{"compound": "non-crystalline HfO2 with 6.7 surface OH groups per square nanometer", "system": "reaction MoCl5 → MoCl4* + Cl* at a full inhibitor layer of trimethoxy(propyl)silane (bound by Si(nPr)(OMe)3 + H* → SiC5H13O2* + CH4O; 2.5 per nm²), supercell area of 1.19 nm²", "method": "rev-vdW-DF2//r2SCAN+rVV10", "remark": "not checked against measurements; a product has no bond to the surface, and might desorb; a surface atom is drawn up, over an unknown barrier; one patch of a glass that a learned potential made", "reaction energy (from the separated reactants to the adsorbed products) [eV]": -1.96}